Computed values

compound & functional & energy from the start [eV] \\
\hline
Si: silicon with 2 C and 1 H added, and 2 Si removed, in charge state +1, structure d29204 & PBEsol & -2.17 \\